Calculated properties

formula, system, theory, remark, result
unsupported 5-cation-layer (111) slab cleaved from ferroelectric o-HfO2 (Pca21), "polar c axis, 1 O replaced with F (2 F per O) on each face of a 45 Å² surface cell", one-shot HSE06 on r2SCAN+rVV10 orbitals and geometries, not checked against measurements, "energy of the crystal that it was cut from relative to the bulk monoclinic (P21/c) phase 71.9 meV per cation; change in ionisation energy from the bare film (from the bulk band edge, mean of both faces) 0.58 eV"
unsupported 4-cation-layer (101) slab cleaved from ferroelectric o-ZrO2 (Pca21), "polar axis along c, 1×2 supercell, 1 O²⁻ transferred from the negative to the positive surface per 74 Å²", LDA on r2SCAN+rVV10 geometries, not checked against measurements, energy of the crystal that it was cut from relative to the bulk monoclinic (P21/c) phase 40.1 meV per cation
unsupported 6-cation-layer (001) slab cleaved from ferroelectric o-Hf0.5Zr0.5O2 (Pca21), "polar axis c, Hf and Zr in alternate planes, with 2 × (F⁻ added on the positive face and O replaced by F on the negative face) per 26 Å² cell, faces named by its polarization as cut", PBEsol on r2SCAN+rVV10 geometries, not checked against measurements, energy of the crystal that it was cut from relative to the bulk monoclinic (P21/c) phase 55.8 meV per cation